Computed values

* a-Ga-Zn-O (cation ratio Ga:Zn = 1:5), Zn atom (bonded to 4 O at 1.90 to 2.08 Å), defect-free, quenched sample 4: HSE06 on r2SCAN geometries (remark: such values missed their lab check; a learned potential made the glass) ⁶⁷Zn NMR quadrupolar coupling parameter C_Q 24.2 MHz